Calculated properties

MnZn3S4 (space group Pm-3m) / LDA / volume per atom: 15.2 Å³ per atom
ordered In0.8Al0.2P(100) (space group #82), 9.3 Å thick film / PBE / E_surf: 0.84 J/m2
CoAg (space group P-6m2), (11-20) surface, 4.1 Å film / PBE / DOS within ~0.2 eV of E_F: 0.966 states/eV per atom / degree of spin polarisation around E_F: -60.86 % / largest local magnetic moment (spin contribution): 1.897 Bohr magnetons
TiMo intermetallic (space group #65), (010) facet, 14.0 Å thick film / PBEsol / DOS within ~0.2 eV of E_F: 1.236 states/eV per atom
beta-Y2Si2O7, Ti_{Y} center, 1-in-8 replacement / MACE-MPA-0 (machine-learned potential) / energy of substitution: 2.55 eV
ordered Ge0.5SiSn0.5C (space group #156), neutral V_{Sn} center, 24 atoms per supercell / r2SCAN / DOS within ~0.4 eV of E_F: 0.240 states/eV per atom
CuO (space group F-43m), N substituting for O, 6.25% N / BLYP / DOS within ~0.4 eV of E_F: 1.025 states/eV per atom
CaBGeP, (100) film, about 8 Å thick (on the ordered crystal's own axes), with Zr for the outermost Ge / HSEsol / calculated VBM–CBM gap: 0.45 eV